Within r2SCAN+D4, with independent particles, Zr2Al4C5 in R-3m is found to have an imaginary refractive index k of the film at 248 nm of 1.44 and an index of refraction of the film at 248 nm of 2.85.

Zn₄Sn₂SeS₃Cl₈ in P2/c (gap: HSE06, wavelength: 589, thickness: 500) was studied in r2SCAN with independent particles and HSE06's gap, at long wavelengths, where its n(0) (IPA) equals 1.97 and its long-wavelength birefringence in the independent-particle approximation equals 0.019.

V2H in C2/m was studied in DFT-r2SCAN, where its plasma energy ħω_p (r2SCAN) equals 5.66 eV, its r2SCAN resistivity of a square wire of width 8 nm at room temperature equals 25.2 micro-ohm cm, its ρ_ph(77 K) from Ziman's formula with r2SCAN equals 2.03 micro-ohm cm, its τ_Drude (300 K, r2SCAN) equals 7.0 fs, its r2SCAN phonon-limited TCR at room temperature equals 0.405 % per K and its ρ_max/ρ_min over crystal directions in r2SCAN equals 1.55.

Within DFT-r2SCAN, Co₂Fe₄TeSe₅ in Pm is found to have a G-modulus of 14 GPa and a modulus of elasticity of 33 GPa.